Computed values

Y-Mo co-doped m-ZrO2 (P21/c), 6.25 cat% Y and 3.12 cat% Mo, relaxed lattice parameters and positions (zero stress), one Zr29Y2MoO64 SQS, no configurational averaging | r2SCAN+rVV10 | mean Bader charge on Y atoms: 2.24 e | mean Bader charge on Zr atoms: 2.68 e | mean Bader charge on Mo atoms: 2.85 e | mean Bader charge on O atoms: -1.33 e
W monomer at a close-packed step on Rh(100) | RPBE (remark: the same calculation in r2SCAN+rVV10 missed its lab check on metal adatoms; the adatom is metastable, as it's lower once it enters or rearranges the surface) | adatom adsorption energy at the lower step edge, referenced to the isolated atom (negative if bound): -7.237 eV
Ti-N cleavage by Cl⁻(aq) in Ti(OH)3-NHTi(OH)3 (oxidized Ti nitride surface, cluster model), 3 extra explicit H2O, [etchant] = 1 M, incoming ligand coordinates to the metal first | r2SCAN-D4/SMD//B3LYP-D4 (remark: this method missed its lab check; includes the metal's uptake of water; the metal may hold too few waters; forms with a further bridge, which can be much lower, were left out) | reactant-complex free energy at 25 °C, referenced to the free reactants: -25.8 kJ mol⁻¹ | Gibbs energy of activation Δ‡G for TS1 measured from the isolated reactants (formation of the Ti-Cl bond, 25 °C): -12.7 kJ mol⁻¹ | intermediate free energy referenced to the free reactants (bond not yet broken, entering group other than water bonded to the metal, 25 °C): -26.0 kJ mol⁻¹ | G_rel(TS2) at 25 °C (Ti–N bond rupture, isolated reactants = 0): -4.0 kJ mol⁻¹ | relative Gibbs energy of the post-reaction complex (25 °C, separated reactants as zero): -80.8 kJ mol⁻¹
a-In-Zn-O (cation ratio In:Zn = 1:1), Zn atom (bonded to 4 O; 3.92 Å from the defect) at an O vacancy holding one H (charge +1; as H on metal; the missing O was bonded to 3 In; nearest metals In at 1.9 Å, In at 2.3 Å, In at 2.6 Å, Zn at 3.3 Å and Zn at 3.3 Å) | DFT (r2SCAN) (remark: not checked against measurements; a learned potential made the glass; includes a lasting rearrangement of the glass; without the cell's charged background, about 0.2 eV higher per unit of positive charge; with the core hole its sign may differ) | initial-state Zn 1s core-level shift (CLS) from the mean Zn binding energy in the defect-free film: 0.13 eV | ΔEB(Zn 1s, initial state) with respect to the same site in the defect-free cell: -0.31 eV
m-hafnia, Sr-Ba pair (Sr_Hf–Ba_Hf), ground-state configuration in each charge state | DD-r2SCAN (remark: the pair may not be bound; not checked against measurements) | lowest principal value of the elastic dipole tensor for q = -4, EF = E_VBM (positive = expansive): 14.0 eV | elastic dipole tensor, middle principal component, q = -4, EF at VBM, positive if the defect expands the lattice: 42.2 eV | largest elastic dipole eigenvalue at charge -4, Fermi energy at the valence-band maximum (positive if the lattice expands): 45.3 eV
amorphous Ga-Zn oxide (Ga:Zn = 5:1), Ga atom (bonded to 4 O at 1.84 to 1.96 Å), defect-free, quenched sample 4 | DFT (r2SCAN) (remark: such values missed their lab check; a learned potential made the glass) | quadrupole interaction constant C_Q of the ⁷¹Ga nucleus: 30.9 MHz | electric field gradient asymmetry parameter: 0.54
a free-standing (0001) film of 7 cation layers cut from wurtzite (P63mc) GaN, 2×2 cell, with 3 × (OH⁻ added on the positive face and H⁺ added on the negative face), doped with 1 Y for Ga per 35 Å² cell, dopants in the outermost cation layer at the polarization's positive face | LDA on r2SCAN+rVV10 geometries (remark: not checked against measurements; sensitive to the arrangement of H) | Δ[E_vac(+P face) − E_vac(−P face)] on doping: 0.02 eV
an N vacancy near the interface of SiO2 on the polar faces of GaN, 0.7 Å into the GaN from interface 2, the N face, (000-1), of GaN against SiO2, at a site bonded to 3 Ga + 1 Si | DFT (r2SCAN) (remark: one site in one model; the defect moves or rebonds away from this site; includes a wider rearrangement of the stack; the same calculation in HSE06 missed its lab check) | effective Hubbard correlation energy U of the defect at charge +2: -1.80 eV
SiH(NMe2)3 adsorbed on GaN(0001), with NH2 on three in four of the top Ga atoms and NH3 on the rest, coverage 0.95 per nm², intact | r2SCAN+rVV10 (remark: the slab has an unscreened polarization field) | shortest nonbonded H···H distance between adsorbate and surface: 2.06 Å
H:Si(100)-2×1 with both atoms of every dimer singly terminated, reaction Si-H* + Ti(OMe)4 → Si-Ti(OMe)3* + MeOH (ligand exchange on a hydrogen-ended surface), in-plane supercell area of 1.18 nm² | r2SCAN+rVV10 (remark: not checked against measurements) | activation energy from the adsorbed state: 1.21 eV | transition-state energy relative to the separated reactants: 0.66 eV | reverse energy barrier from the product state before desorption: 0.68 eV | maximum rise in energy from any state to a later one on the full reaction and desorption profile: 1.21 eV
rhombohedral Bi2Se3 (R-3m), Mn on Bi's site | r2SCAN+rVV10 with HSE06 band edges (remark: this method missed its lab check) | lowest stable charge state q: -1 e
cubic BN (F-43m) with Sn at 6.25% of the B positions and a dopant density of 5.3 × 10²¹ /cm³, regularly spaced neutral dopants, constrained to the pristine r2SCAN cell, no SO coupling | LAK on r2SCAN geometries (remark: not checked against measurements) | relative band velocity at EF (doped/undoped, with the dopant-array band-folding correction): 0.83 | retained spectral weight (unfolded band, Fermi surface): 71 % | projection of the band onto Sn atoms at the Fermi surface: 18 % | projection of the pristine host band onto the atom the dopant replaces, at the Fermi surface: 4.2 %
(101)-oriented alpha-cristobalite SiO2 with 4.9 Q3 Si-OH surface sites per nm², band of the O-H stretch of OH bonded to Si (one mode per cell) at the reacting site before the step O-SiMe3* + SiH2Cl2 → O-SiH2Cl* + SiMe3Cl (earlier: SiMe3(NMe2) binds at O-H and loses NMe2 as HNMe2), in-plane cell area of 1.6 nm² | DFT-PBEsol (remark: such values missed their lab check in r2SCAN+rVV10) | harmonic wavenumber: 3652 cm^-1
a-Ga-Zn-O (cation ratio Ga:Zn = 2:1), O atom (bonded to 1 Ga and 2 Zn; 2.25 Å from the defect) at an O vacancy (charge +2; the missing O was bonded to 2 Ga and 2 Zn; nearest metals Ga at 2.1 Å, Zn at 2.2 Å, Ga at 2.4 Å, Ga at 3.5 Å and Zn at 3.5 Å) | DFT (r2SCAN) (remark: such values missed their lab check; a learned potential made the glass; includes a lasting rearrangement of the glass) | ¹⁷O quadrupole coupling constant (C_Q): 6.46 MHz | electric field gradient asymmetry parameter: 0.33
amorphous In-Ga-Zn oxide (In:Ga:Zn = 1:1:4), O atom (of a hydroxyl; neighbours Zn at 2.04 Å (which has 4 O), Ga at 2.07 Å (5 O), Zn at 2.31 Å (4 O); H at 0.988 Å; 0.99 Å from the defect) at interstitial H (charge -1; as a hydroxyl; nearest metals Zn at 2.4 Å, Ga at 2.6 Å, Zn at 2.6 Å, Ga at 2.7 Å and Zn at 2.8 Å) | LAK ΔSCF on r2SCAN geometries (remark: a learned potential made the glass; the structure isn't a minimum in HSE06; it may ionize in a larger cell; metals trap two of the electrons, and in HSE06 such forms are almost never as stable as charge +1; includes a lasting rearrangement of the glass; without the cell's charged background, about 0.2 eV higher per unit of positive charge) | O 1s XPS binding energy shift vs. the mean over O atoms in the defect-free film: 0.52 eV
β-gallium(III) oxide, Li-Fe pair (Li_Ga–Fe_Ga), charge -1, spin 2, on the Ga site with 4 O at a mean 1.84 Å and the Ga site with 6 O at a mean 2.00 Å, about C1 symmetry, nucleus: Li with 4 O at 1.83 to 2.09 Å, part of the defect, 3.4 Å from the atom with the most spin | r2SCAN on HSE06 geometries | isotropic HFCC of ⁷Li: 0.22 MHz | ⁷Li dipolar hyperfine coupling T (A∥ = a_iso + 2T): 0.86 MHz | ⁷Li quadrupole coupling constant (QCC): -0.16 MHz | spin density integrated over the atom's Voronoi cell: 0.004 electrons
Si–O bond scission in Si(CH3)F2–OSiH3 (low-k SiCOH cluster model) by HF together with H3O⁺ in water, microsolvated by 3 additional H2O, c(preassociated etchant) = 1 mol/L, associative path | ωB97M-V/SMD//B3LYP-D4 (remark: this method missed its lab check) | electronic energy of the post-reaction complex with respect to the separated reactants: -35.4 kJ mol⁻¹
(100) germanium with a 2×1 dimer reconstruction and every dimer atom singly F-terminated, etch step (*Ge)GeF3 + HCl(g) → *GeH + GeClF3(g) (HCl breaking the last Ge-Ge back bond; once the site has reacted with 2 F2), simulation cell of 1.28 nm² | RPBE//r2SCAN+rVV10 (remark: not checked against measurements; a better way to the gas may need less; may include the relief of strain in an etched pit; other bonds change too) | energy required to desorb the volatile reaction product: -0.28 eV
adatom of vanadium on free-standing monolayer 2H-WS2 | dielectric-dependent range-separated hybrid r2SCAN (remark: a charge is only barely stable) | stable charge state at midgap Fermi level: 1 e | largest stable q (signed): 2 e | minimum stable defect charge q_min: 0.00 e
cubic indium(III) oxide, Si-Si pair (Si_In–Si_In), charge +2, C1 symmetry, local vibrational mode: the 6th highest of 8 found about its light atoms | DFT (r2SCAN) (remark: its lab check passed, but had no case like this; further local modes may be missing) | harmonic frequency shift Δω of the defect with a ³⁰Si–³⁰Si pair relative to ²⁸Si–²⁸Si: -11.2 cm^-1 | Δω_harm (¹⁶O → ¹⁸O at an O site 1.70 Å from the defect Si): -9.5 cm^-1
amorphous In-Ga-Zn oxide (In:Ga:Zn = 1:4:1), O atom (bonded to 1 In, 1 Ga and 1 Zn; 3.41 Å from the defect) at interstitial H (charge -1; as a hydroxyl; nearest metals Zn at 2.4 Å, Ga at 2.5 Å, In at 2.6 Å, Zn at 2.7 Å and Zn at 2.7 Å) | DFT (r2SCAN) (remark: such values missed their lab check; a learned potential made the glass; it may ionize in a larger cell; metals trap two of the electrons, and in HSE06 such forms are almost never as stable as charge +1) | ¹⁷O quadrupole coupling constant (C_Q): 4.77 MHz | electric field gradient asymmetry parameter: 0.43
SiH3CH3 adsorbate on Co/Si-terminated CoSi(100) with a preadsorbed Me-amd density of 3.2 nm⁻², 1.56 nm² cell, Me-amd: N,N'-dimethylacetamidinate | rev-vdW-DF2 (remark: it may split as it lands; the layer has a lower arrangement that the search missed) | d(Si_ads–Co_surf), shortest: 2.35 Å | shortest silicon-silicon bond from adsorbate to surface: 2.91 Å | d(H_ads–Co_surf), shortest: 1.53 Å | intra-adsorbate C–H bond length: 1.10 Å | intra-adsorbate C–Si bond length: 1.93 Å | d_max(Si-H) within the adsorbate: 1.73 Å
amorphous InGaZnO_x (In/Ga/Zn molar ratio 2/1/2), Ga atom (bonded to 5 O; 2.95 Å from the defect) at interstitial H (charge -1; as a hydroxyl; nearest metals In at 2.7 Å, Zn at 2.7 Å, Zn at 2.7 Å, Ga at 2.9 Å and Zn at 3.0 Å) | LAK on r2SCAN geometries (remark: such values missed their lab check; a learned potential made the glass; metals trap two of the electrons, and in HSE06 such forms are almost never as stable as charge +1; includes a lasting rearrangement of the glass) | quadrupole interaction constant C_Q of the ⁷¹Ga nucleus: -16.1 MHz
zinc blende silicon carbide, Si-on-C antisite, 3C polytype, charge state +1, S = 1/2, approximately Cs symmetry | hybrid DFT (HSE06) | total spin population on the C atoms: 0.50 electrons | total spin population on the Si atoms: 0.50 electrons
oxidation of the Ge–Si linkage in the SiGe model compound Ge(OH)2F–SiH3 with AcOOH in H2O, 3 extra explicit H2O, [etchant] = 1 M, multistep oxidation pathway | r2SCAN-D4/SMD//B3LYP-D4 (remark: this method missed its lab check; the change with temperature is unreliable; ωB97M-V's barriers for Ge and SiGe are far above those from measured etch rates) | base-10 logarithm of the per-bond Eyring rate in s⁻¹ at 80 °C and an etchant concentration of 1 mol L⁻¹: 3.2
HZO (Pc, #7), Sr on the Hf site, polar orthorhombic phase, Hf and Zr in alternate (001) planes, charge -1, spin 1/2, about C1 symmetry, nucleus: Hf with 7 O at 2.04 to 2.25 Å, 3.15 Å from the atom with the most spin | PBEsol on HSE06 geometries (remark: this charge is never the stable one) | spin density integrated over the atom's Voronoi cell: -0.004 electrons
amorphous In-Ga-Zn oxide (In:Ga:Zn = 2:1:1), O atom (neighbours Zn at 1.96 Å (which has 4 O), In at 2.12 Å (6 O), In at 2.22 Å (6 O), In at 2.32 Å (5 O); 2.15 Å from the defect) at an O vacancy (charge 0; the missing O was bonded to 3 In and 1 Zn; nearest metals In at 1.8 Å, Zn at 2.1 Å, In at 2.3 Å, In at 2.3 Å and Ga at 3.3 Å) | DFT (r2SCAN) (remark: such values missed their lab check; a learned potential made the glass) | ¹⁷O quadrupole coupling constant (C_Q): -2.69 MHz | electric field gradient asymmetry parameter: 0.75
alpha-Al2O3 (R-3c), Zn on Al's site next to interstitial H, net spin 1 μB at charge -1 and 0 μB at charge -2 | DD-r2SCAN (remark: one charge is never the lowest (negative U); the pair isn't bound at some charges; such values missed their lab check) | emission FWHM at 0 K for electron capture in charge state -1: 0.81 eV | emission FWHM at 0 K for hole capture in charge state -2: 0.81 eV
Zn on Si's site near the interface of amorphous SiO2 on amorphous InGaZnO4 (model 2), 5.7 Å into the amorphous SiO2 from interface 2, at a site bonded to 4 O, Fermi level at the VBM of amorphous InGaZnO4, against hcp Zn and Si | DFT (r2SCAN) (remark: one site in one model; not checked against measurements) | defect formation energy in charge state -1: 9.30 eV | defect formation energy in charge state -2: 10.81 eV
amorphous indium tungsten zinc oxide (In:W:Zn = 3:1:2 in atomic ratio) with interstitial hydrogen, 155-atom supercell, sample 4 | DFT (r2SCAN) (remark: a learned potential made the glass; not checked against measurements) | average relative energy across all O sites, with the most stable configuration found as zero, charge +1: 1.12 eV | site-to-site energy standard deviation over all O sites, charge +1: 0.39 eV
clean (-111)-oriented slab of monoclinic ZrO2, etch step *Zr + *OH + HBr(g) → *Zr-Br + H2O(g) (HBr turning OH into H2O; once the site has reacted with 1 HBr), surface area of 1.33 nm² per cell | RPBE//r2SCAN+rVV10 (remark: not checked against measurements; a higher saddle may lie on the way) | effective activation energy Ea,eff (largest uphill climb from any state to a later one, desorption included): 0.11 eV
uncovered (0001) face of cobalt, O atom (in CO; bonded to C; one of 2 alike) of the adsorbed product of the step Co(C5H5)(CO)* → Co(C5H5)* + CO* (earlier: CoCp(CO)2 dissociates at its bond to CO), surface coverage 1.19 nm⁻² | r2SCAN ΔSCF on r2SCAN+rVV10 geometries (remark: not checked against measurements; the product may have lower forms) | ΔEB(O 1s) + Φ(adsorbate-free surface), relative to gaseous (C5H5)Co(CO)2, O bonded to C: -1.99 eV | initial-state part of the O 1s shift (relative to O bonded to C in gaseous CoCp(CO)2, after adding the adsorbate-free surface's work function): 0.58 eV | final-state (screening) part of the O 1s shift (relative to O bonded to C in gaseous CoCp(CO)2, after adding the adsorbate-free surface's work function): -2.57 eV